Simulation summary

With PBEsol, we obtain for VCo2Ge (Fm-3m) an a of 5.691 angstrom, a ρ of 8.702 g/cm³, an average distance from each atom to its closest neighbor of 2.464 angstrom, a shortest bond length from Ge to its first coordination sphere of 2.464 angstrom and a d_max from Ge to its first coordination shell of 2.464 angstrom.
With MACE-MPA-0 (machine-learned potential), we obtain for hafnium titanate (I-4m2) ((001) plane strained biaxially by +1.6%) a ΔE vs. the undeformed cell of 5.525 meV atom⁻¹ and an average in-plane stress (tensile positive) of 4.207 GPa.
Calculations on GaB4N5 (R3m) ((10-10) plane strained biaxially by +1%) with r2SCAN+rVV10 yield a m_h* (harmonic average over directions) of 0.885 m₀.
Calculations on Ta2Si3C5 (I-4m2) ((001) plane strained biaxially by -0.8%) with PBEsol yield a volume of 12 Å³ per atom.
With r2SCAN, we obtain for MgGe2ZrO5 (P3m1) (+1.5% biaxial strain in the (0001) plane) (remark: doubtful) an electron band mass of 0.69 m₀.
Calculations on SnSiO4 (Cmmm) (-0.5% biaxial strain in the (001) plane) with WC yield a calculated minimum direct band gap of 2.199 eV.
Calculations on TaCrCN (R3m) with SCAN yield a net spin moment of 0.5 μB/atom.
With PBE, we obtain for Sr4P2O (I4/mmm) (with the lattice vectors of Sr4As2O) a bulk modulus of 41 GPa.